Calculated properties

compound  case  theory  remark  core-level In 3d binding-energy shift (relative to its element's mean in the defect-free film, mean over 11 sites where that is In) [eV]  core-level In 3d binding-energy shift (relative to its element's mean in the defect-free film, lowest of 11 sites where that is In) [eV]  core-level In 3d binding-energy shift (relative to its element's mean in the defect-free film, highest of 11 sites where that is In) [eV]  core-level In 3d binding-energy shift (relative to its element's mean in the defect-free film, mean over the 3 sites where it's bonded to 4 O) [eV]  core-level In 3d binding-energy shift (relative to its element's mean in the defect-free film, mean over the 6 sites where it's bonded to 5 O) [eV]  core-level Zn 2p binding-energy shift (relative to its element's mean in the defect-free film, mean over 11 sites where that is Zn) [eV]
amorphous InGaZnO4 (cooled at 3 K/ps)  metal atom (of those within 4 Å) whose 1s level changes most at an O vacancy (charge +2)  r2SCAN ΔSCF  not checked against measurements; a learned potential made the glass; without the cell's charged background, about 0.2 eV higher per unit of positive charge; some sites include a lasting rearrangement of the glass  0.31  -0.02  0.94  0.51  0.22  0.73